PBEsol+D3(BJ) gives monoclinic AsPTe₃ (space group C2/m, No. 12) (remark: doubtful: it includes the strain energy of another functional's geometry) an energy of mixing from As2Te3 and P2Te3 in the R-3m structure of 8.497 meV/atom.